Calculated properties

crystal & space group & method & crystallographic density D$_x$ [g cm⁻³] & energy above the convex hull of competing phases [meV per atom] & cohesion energy [eV/atom] & density of states at the Fermi level [per eV per atom] \\
\hline
Cu$_8$NiGe$_3$ & P6$_3$, No. 173 & r²SCAN & 8.49 & 64 & 3.93 & 0.32 \\